DFT results

ωB97M-V/SMD//B3LYP-D4 with no outer waters predicts that the aqueous [Ru(NH3)6(H2O)]4+ complex (capped trigonal prismatic shape, total spin S = 0) has an intrinsic atomic orbital charge on Ru of 1.35 e, a mean intrinsic atomic orbital charge per ammonia ligand of 0.40 e, an intrinsic atomic orbital charge on the water ligand of 0.26 e and an intrinsic atomic orbital charge on the most positive H of 0.461 e.